LAK on r2SCAN geometries run on low-density amorphous structure of InGaZnO4 at 5.24 grams per cubic centimetre, In atom (bonded to 5 O; 3.84 Å from the defect) at an O vacancy holding one H (charge -1; as H on metal; the missing O was bonded to 1 In, 1 Ga and 1 Zn; nearest metals Zn at 1.5 Å, Ga at 1.9 Å, In at 2.2 Å, Zn at 2.7 Å and In at 3.1 Å) (remark: such values missed their lab check, which had only other elements; a learned potential made the glass; metals trap two of the electrons, and in HSE06 such forms are almost never as stable as charge +1) finished: ¹¹⁵In NMR quadrupolar coupling parameter C_Q = 246 MHz